DFT results

HSE06 hybrid DFT run on tetragonal SrIr₂As₂ (space group I4/mmm) finished: bulk modulus B0 = 100 GPa
PET-OMAD-S (machine-learned potential) run on trigonal ordered GaAs₀.₅Sb₀.₅ (space group P3m1) finished: bulk modulus B0 = 52 GPa
PET-OMAD-S (machine-learned potential) run on rhombohedral Sc₃In₃GaN₇ (space group R3m) finished: bulk modulus B0 = 190 GPa
PET-OMat-S (machine-learned potential) run on tetragonal ZrPtCoZn (space group I-4m2) finished: bulk modulus B0 = 156 GPa
GGA-PBEsol run on orthorhombic V₅Os (space group Cmmm) finished: bulk modulus B0 = 240 GPa
HSE06 hybrid DFT run on tetragonal CaNi₂GaSi (space group I4mm) finished: bulk modulus B0 = 89 GPa
r2SCAN meta-GGA run on B2 PdCu finished: bulk modulus B0 = 174 GPa
GGA-PBEsol run on cubic SrCaAlGa (space group F-43m) finished: bulk modulus B0 = 36 GPa
GGA-PBEsol run on tetragonal RuNi₃Si₂ (space group P4mm) finished: bulk modulus B0 = 231 GPa
MACE-MPA-0 (machine-learned potential) run on monoclinic ZnPt₂Si₂ (space group C2/m) finished: bulk modulus B0 = 149 GPa
GGA-PBEsol run on orthorhombic NaAgSe (space group Cmme) finished: bulk modulus B0 = 25 GPa
GGA-PBEsol run on tetragonal Mg₄GaSn (space group P4/mmm) finished: bulk modulus B0 = 43 GPa